Task: estimate the LAK on r2SCAN geometries result for an O atom (neighbours Ga at 1.90 Å (which has 4 O), In at 2.12 Å (5 O), In at 2.30 Å (5 O), In at 2.59 Å (6 O); 3.93 Å from the defect) at an O vacancy (charge +2; the missing O was bonded to 1 In, 1 Ga and 1 Zn; nearest metals In at 2.2 Å, Ga at 2.4 Å, Zn at 2.7 Å, Zn at 2.8 Å and In at 3.2 Å) in glassy InGaZnO₄ (remark: such values missed their lab check; a learned potential made the glass; the sign means little, as η is near 1).
Answer: ¹⁷O QCC (C_Q) 3.41 MHz and EFG asymmetry parameter η 0.92